Os2Al3 (I4/mmm) by PBEsol + non-self-consistent spin-orbit coupling on rescaled r²SCAN geometries → bulk density of states at the Fermi energy 0.395 states/(eV atom)
Pt2Al3 (P-3m1) by PBEsol + non-self-consistent spin-orbit coupling on rescaled r²SCAN geometries → bulk density of states at the Fermi energy 0.178 states/(eV atom)
Al3Ir (P63/mmc) by RPBE on rescaled r²SCAN geometries → bulk density of states at the Fermi energy 0.251 states/(eV atom)
Al3Zr (I4/mmm), D023 structure by RPBE on rescaled r²SCAN geometries → bulk density of states at the Fermi energy 0.261 states/(eV atom)